Simulation summary

1. CaLaCuTe3 (Cmcm), Li substituting for Cu, 1 in 6: vdW-DF-C09 (remark: doubtful: it includes the strain energy of another functional's geometry) substitutional energy -1.55 eV
2. SSe2Sn2Te (110) surface (Imm2, no. 44), d_slab = 5.4 Å: GGA-PBEsol E_surf 0.27 J m-2
3. CoFeNi3 (P3m1, no. 156): HSE12 density of electronic states g(E) within roughly 0.4 eV on either side of the Fermi level 0.359 states/eV per atom, DOS spin polarization near EF -46.12 %, largest on-site spin moment 3.147 μ_B
4. Mn4MoV5 (101) surface (P4/mmm, no. 123), d_slab = 11.3 Å: HISS (remark: doubtful: it includes the strain energy of another functional's geometry) E_surf 3.89 J m-2
5. Fe2Pt (Pnma, no. 62), Pt(Fe) (q = 0) (site 2 of 2), 24-atom simulation cell: GGA-PBEsol density of electronic states g(E) within roughly 0.4 eV on either side of the Fermi level 1.016 states/eV per atom, DOS spin polarization near EF -27.89 %, total spin magnetic moment of the cell 43.4 μ_B, largest on-site spin moment 2.789 μ_B
6. In6GaTe4Se3 (Cm): optB88-vdW density of electronic states g(E) within roughly 0.4 eV on either side of the Fermi level 0.399 states/eV per atom
7. CaCl3In (Cmcm, no. 63), V(Cl) (q = 0) (site 2 of 2), 30-atom simulation cell: Hartree-Fock (remark: doubtful) calculated largest eigenvalue gap in the neighborhood of the Fermi level 6.341 eV
8. FLaMoO4 (C2/m, no. 12), N(O) (site 1 of 3), on 1 of 16 sublattice sites: PBEsol0 (remark: doubtful) calculated largest eigenvalue gap in the neighborhood of the Fermi level 3.003 eV